First-principles data

HfZrAg (P4/mmm) by r²SCAN+SOC → volume 20.8 Å³ per atom